Simulation summary

r²SCAN+rVV10 gives a metal-ferroelectric-metal stack of (001)-oriented P4mm BaTiO₃ and Au(001) electrodes at zero bias (16 cation planes thick, ending in TiO2 below and BaO above, fcc Au strained to fit the film, abrupt single-domain model, polarized toward the top interface, at the interface that the polarization points toward) (remark: not checked against measurements) a density of atomic contacts across the interface between film-side Ba and electrode-side Au of 31.8 per nm², a minimum distance between Ba in the film and Au in the electrode of 3.26 Å and an average Ba–Au contact length (Ba in the film, Au in the electrode) of 4.02 Å.